Computed values

bare Ir(111), O atom (in Cl2MoO; bonded to Mo, and to Ir of the surface) of the adsorbed product of the step MoO2Cl2 → MoOCl2* + O*, coverage 0.98 per nm² | RPBE ΔSCF on r²SCAN+rVV10 geometries (remark: its lab check passed, but had no case like this; the product may have lower forms) | core-level O 1s binding energy (from the Fermi level, calibrated to one measured line) 530.35 eV